DFT results

Q: What does AM05 give for rhombohedral NaRuF₆ in R-3, rhombohedral?
A: The largest local spin magnetic moment μ_spin is 1.960 Bohr magnetons.

Task: estimate the LDA result for trigonal HfVBr₆ in P-31m, trigonal.
Answer: largest local spin magnetic moment μ_spin 2.281 Bohr magnetons

Q: What does PBEsol give for Mn2CoAl in F-43m (+4.5% shear strain between [110] and [001]) (remark: doubtful)?
A: The largest local spin magnetic moment μ_spin is 2.368 Bohr magnetons, the energy relative to the unstrained structure is 11.33 meV per atom and the shearing stress (τ) is 7.167 GPa.

Task: estimate the HSEsol result for trigonal SrRuTeO₆ in P312, trigonal (-2.4% uniaxial strain along [0001], other dimensions held).
Answer: largest local spin magnetic moment μ_spin 1.559 Bohr magnetons

Task: estimate the PBEsol result for rhombohedral GdScO₂ in R-3m, rhombohedral (at 12 GPa).
Answer: largest local spin magnetic moment μ_spin 6.816 Bohr magnetons

Task: estimate the HSE06 result for Tl2MnCl5Br in I4mm.
Answer: largest local spin magnetic moment μ_spin 3.264 Bohr magnetons

Q: What does v2-sregTM give for monoclinic CsCuAlF₆ in C2, monoclinic (on the lattice of CsAgAlF6)?
A: The largest local spin magnetic moment μ_spin is 0.754 Bohr magnetons.

When MnO (Fm-3m) is measured, the ordered moment is 4.892 μB (for Mn, bulk).
Q: What does HSE06 give for orthorhombic MnO in Cmc2₁, orthorhombic (remark: doubtful: it relaxed to a cell whose proportions differ from the given one's by over 8%)?
A: The largest local spin magnetic moment μ_spin is 4.219 Bohr magnetons.